InScBa$_2$O$_6$ (Fm$\bar{3}$m) by r2SCAN meta-GGA => unscreened plasma energy of free electrons 2.50 eV, lowest plasmon 2.05 eV, width of clear window above plasmon 4.14 eV, plasmonic quality −ε1/ε2 at 633 nm 0.84, sunlight absorbed by an opaque piece 56 %, daylight through a 10 nm film 98 %
Al$_3$Ru (P4$_2$/mnm) by r2SCAN + spin-orbit coupling => valence spin splitting 0.00 meV, valence spin splitting coefficient α 0.00 eV Å, conduction spin splitting 0.00 meV, conduction spin splitting coefficient α 0.00 eV Å
AlMoHf$_2$ (P4/mmm) by r2SCAN meta-GGA => quadrupole coupling size (Mo) 1.25 MHz, highest NQR line (Mo) 0.374 MHz, field gradient Vzz (Al) 0.37 ×10²¹ V/m², field gradient's asymmetry (Al) 0.00, quadrupole coupling size (Al) 1.33 MHz, highest NQR line (Al) 0.398 MHz
ZnCuTe$_2$ (R3m) by r2SCAN+rVV10 => bulk modulus 58 GPa